Simulation summary

orthorhombic TaNi3 (100) on a tetragonal TbPO4 (110) substrate by r2SCAN+rVV10 => shortest distance across 2.06 Å, interface dipole 0.848 eV
cubic Au (111)/tetragonal TlInSe2 (100) contact, lattice match 3 by r2SCAN+rVV10 with HSE06 band edges (remark: this method failed a lab check: a barrier's change between two metals on one substrate) => electron barrier 0.250 eV, hole barrier 0.699 eV
hexagonal La (0001) on a rhombohedral MoS2 (0001) substrate by r2SCAN+rVV10 => shortest distance across 2.89 Å, interface dipole -1.43 eV
orthorhombic Ag3Sn (100) on an orthorhombic AlInN2 (100) [wurtzite (11-20)] substrate by r2SCAN+rVV10 (remark: this method failed a lab check: work of separation) => work of separation 1.61 J/m²
cubic AlAs (110) with a cubic BaZrO3 (100) overlayer by r2SCAN+rVV10 with HSE06 band edges => valence offset (film less substrate) -2.43 eV, conduction offset (film less substrate) 0.272 eV
tetragonal Ir3Si (001) on a cubic Cu (100) substrate by r2SCAN+rVV10 => work of separation 4.71 J/m², shortest distance across 2.51 Å, contact potential 0.872 eV
tetragonal MnIr (112) on an orthorhombic BaCu2S2 (100) substrate by r2SCAN+rVV10 => shortest distance across 2.31 Å, interface dipole -0.0952 eV
cubic KHgF3 (110) on a cubic Si (110) substrate by r2SCAN+rVV10 => work of separation 2.81 J/m², shortest distance across 1.63 Å, interface dipole 0.00918 eV
tetragonal Zr9S2 (101) on a cubic Cu (110) substrate, lattice match 2 by r2SCAN+rVV10 => work of separation 3.33 J/m², shortest distance across 2.55 Å, contact potential -0.995 eV
Pm-3m ScPd3(100) on Fm-3m Cu(100) by r2SCAN+rVV10 => work of separation 3.37 J/m², shortest distance across 2.48 Å, contact potential 0.186 eV
cubic ZrN (100)/cubic CsPbF3 (100) contact by r2SCAN+rVV10 with HSE06 band edges (remark: this method failed a lab check: a barrier's change between two metals on one substrate) => electron barrier -0.319 eV, hole barrier 3.08 eV
cubic NaBr (100) with a tetragonal SrS2 (001) overlayer, lattice match 2 by r2SCAN+rVV10 with HSE06 band edges => valence offset (film less substrate) 0.432 eV, conduction offset (film less substrate) -2.53 eV
tetragonal HfSiO4 (101) with a cubic K2O (110) overlayer by r2SCAN+rVV10 with HSE06 band edges => valence offset (film less substrate) 1.79 eV, conduction offset (film less substrate) -2.28 eV
cubic RbBr (100) on a tetragonal CuInSe2 (110) substrate, lattice match 2 by r2SCAN+rVV10 => work of separation 0.235 J/m², shortest distance across 2.77 Å, interface dipole -1.38 eV
Pnma Pt3Ge2(101) on Pnnm FeAs2(010) by r2SCAN+rVV10 (remark: this method failed a lab check: work of separation) => work of separation 1.61 J/m²
hexagonal MoSe2 (0001) with a cubic ZnTe (110) overlayer by r2SCAN+rVV10 with HSE06 band edges => valence offset (film less substrate) -0.0353 eV, conduction offset (film less substrate) 0.597 eV
cubic NdN (100) on a cubic BaSnO3 (100) substrate by r2SCAN+rVV10 => work of separation 1.65 J/m², shortest distance across 2.38 Å, interface dipole -1.04 eV
trigonal CaIr2P2 (0001) on a cubic Si (111) substrate by r2SCAN+rVV10 => work of separation 2.82 J/m², shortest distance across 2.28 Å, interface dipole -0.365 eV
Ni (110)/ML MoTe2 by r2SCAN+rVV10 with HSE06 band edges (remark: this method failed a lab check: a barrier's change between two contacts, against spectra) => electron barrier 0.710 eV, hole barrier 0.666 eV
film of Ir3Ru on a-Al2O3 by r2SCAN with HSE06 band edges (remark: a learned potential made the glass; doubtful) => hole barrier 3.37 eV
orthorhombic Zn2SnO4 (100) [spinel (110)] with an orthorhombic PtO2 (010) overlayer by r2SCAN+rVV10 with HSE06 band edges => valence offset (film less substrate) -0.159 eV, conduction offset (film less substrate) -0.862 eV
orthorhombic Nb3B4 (001) on a rhombohedral In6WO12 (12-3-1) substrate by r2SCAN+rVV10 (remark: this method failed a lab check: work of separation) => work of separation 3.25 J/m²
tetragonal YSi2 (101)/tetragonal ZrGeO4 (103) contact by r2SCAN+rVV10 with HSE06 band edges (remark: this method failed a lab check: a barrier's change between two metals on one substrate) => electron barrier 1.74 eV, hole barrier 4.08 eV
orthorhombic ScGe (010) on a cubic TaN (100) substrate by r2SCAN+rVV10 => work of separation 1.88 J/m², shortest distance across 2.12 Å, contact potential -0.0744 eV